Computed values

When a substitutional vanadium impurity at the silicon site in CdI2-type SiS2 (site fraction 1/9) is calculated with vdW-DF-cx (remark: doubtful: it includes the strain energy of another functional's geometry), the substitutional energy is -0.25 eV.
When Hf_Ca (7-fold site) in CaGe2 (space group P-3m1) (site fraction 1/12) is calculated with PBEsol, the substitutional energy is 1.81 eV.
When Rb_Fr in Cu3Na2FrP2 (space group R-3m) (site fraction 1/4) is calculated with PET-MAD-S 1.6 (machine-learned potential), the substitutional energy is 0.09 eV.
When Nb_Ta in Ta4Zr (space group I4/m) (site fraction 1/20) is calculated with r2SCAN, the substitutional energy is -0.07 eV.